[r²SCAN] InGaZnO4 quenched into the amorphous state at 3 K ps⁻¹, O atom (bonded to 1 Ga and 2 Zn; 3.48 Å from the defect) at interstitial H (charge -1; as a hydroxyl; nearest metals Ga at 2.4 Å, Zn at 2.5 Å, Ga at 2.5 Å, Zn at 2.7 Å and Zn at 2.8 Å) (remark: such values missed their lab check; a learned potential made the glass; it may ionize in a larger cell; metals trap two of the electrons, and in HSE06 such forms are almost never as stable as charge +1; includes a lasting rearrangement of the glass): C_Q(¹⁷O) = 4.02 MHz, quadrupolar asymmetry = 0.68